Simulation summary

* B2 TiPt: LDA average DOS within approximately ±0.2 eV of the Fermi level 1.415 states/eV per atom, mean magnitude of the group velocity on the Fermi surface 3.949 10⁵ m/s
* Pd₄Ag [R3̄m, rhombohedral], -2% uniaxial deformation along [112̄0]: GGA-PBEsol (remark: doubtful: the average over energy may be far from the value at the Fermi level itself, and can even change the other way) average DOS within approximately ±0.2 eV of the Fermi level 1.569 states/eV per atom
* AlB2-type MoB₂, +3% biaxial strain parallel to (112̄0): HSE06 average DOS within approximately ±0.2 eV of the Fermi level 0.432 states/eV per atom, mean magnitude of the group velocity on the Fermi surface 7.243 10⁵ m/s, E_strain 30.85 meV atom⁻¹, mean biaxial stress (tension positive) 18.23 GPa
* CoNi₂Li [P4/mmm, tetragonal]: WC average DOS within approximately ±0.2 eV of the Fermi level 0.793 states/eV per atom, mean magnitude of the group velocity on the Fermi surface 3.192 10⁵ m/s, degree of spin polarisation around E_F -56.09 %, maximum local spin moment 1.617 μB, magneto-crystalline anisotropy energy per atom (positive values indicate an easy axis) -0.023 meV atom⁻¹, magnetocrystalline anisotropy energy density (positive for an easy axis) -0.336 MJ/m³
* PdAu [R3̄m, rhombohedral]: AM05 average DOS within approximately ±0.2 eV of the Fermi level 0.703 states/eV per atom, mean magnitude of the group velocity on the Fermi surface 4.889 10⁵ m/s
* Ni₅Co₂Sn [I4/mmm, tetragonal]: optB88-vdW average DOS within approximately ±0.2 eV of the Fermi level 1.019 states/eV per atom, degree of spin polarisation around E_F -51.70 %, maximum local spin moment 1.605 μB
* Ag₃In₄Sn [P4mm, tetragonal]: WC (remark: doubtful) average DOS within approximately ±0.2 eV of the Fermi level 0.370 states/eV per atom
* IrNi₂Ge₄ [R3̄m, rhombohedral]: GAM average DOS within approximately ±0.2 eV of the Fermi level 0.352 states/eV per atom
* Fe₂GaSi [P4/mmm, tetragonal]: HSE06 average DOS within approximately ±0.2 eV of the Fermi level 0.232 states/eV per atom, maximum local spin moment 0.003 μB
* NbReS₃Se [P3m1, trigonal]: vdW-DF average DOS within approximately ±0.2 eV of the Fermi level 0.769 states/eV per atom, degree of spin polarisation around E_F 35.80 %, maximum local spin moment 0.583 μB
* WReTe₄ [Cmm2, orthorhombic]: r2SCAN+rVV10 average DOS within approximately ±0.2 eV of the Fermi level 0.336 states/eV per atom
* LaHg2Tl [Fm-3m]: GGA-PBEsol (remark: doubtful) average DOS within approximately ±0.2 eV of the Fermi level 0.375 states/eV per atom
* BaAuCu2 [R-3m]: r²SCAN average DOS within approximately ±0.2 eV of the Fermi level 0.489 states/eV per atom, mean magnitude of the group velocity on the Fermi surface 5.111 10⁵ m/s, G_Hill 16.38 GPa, Young's modulus E in the Hill approximation 45.02 GPa, elastic tensor component C11 119.8 GPa, elastic tensor component C12 75.05 GPa
* TiNi₆Ga [P4/mmm, tetragonal], constrained to the CoNi₆Ga lattice: r²SCAN average DOS within approximately ±0.2 eV of the Fermi level 0.739 states/eV per atom
* ordered In₀.₇₅Ga₀.₂₅As [I4/mmm, tetragonal], pressurized to 0.5 GPa: MN15-L average DOS within approximately ±0.2 eV of the Fermi level 0.543 states/eV per atom
* La₄Zn₂Mg [R3̄m, rhombohedral]: r²SCAN average DOS within approximately ±0.2 eV of the Fermi level 1.077 states/eV per atom
* TaCoAl₅ [P4/mmm, tetragonal]: BEEF-vdW average DOS within approximately ±0.2 eV of the Fermi level 0.493 states/eV per atom
* MgLa₃Ru [Pm3̄m, cubic]: LDA average DOS within approximately ±0.2 eV of the Fermi level 0.923 states/eV per atom
* CaZr₂Pt₃ [P4/mmm, tetragonal]: r²SCAN average DOS within approximately ±0.2 eV of the Fermi level 0.647 states/eV per atom
* Ti4MoGeSi2 [Imm2], +1.2% biaxial strain in the (001) plane: LDA average DOS within approximately ±0.2 eV of the Fermi level 0.635 states/eV per atom
* Ba₂Pt₂Au₂BiAsSn₂ [Pm, monoclinic]: LDA (remark: doubtful) average DOS within approximately ±0.2 eV of the Fermi level 0.333 states/eV per atom
* YIn2As3 [I4/mmm]: r²SCAN average DOS within approximately ±0.2 eV of the Fermi level 0.364 states/eV per atom
* Mo₃Rh [Pm3̄n, cubic]: HSE03 average DOS within approximately ±0.2 eV of the Fermi level 0.979 states/eV per atom
* La₃In₂Ga [P3̄m1, trigonal]: r²SCAN average DOS within approximately ±0.2 eV of the Fermi level 0.457 states/eV per atom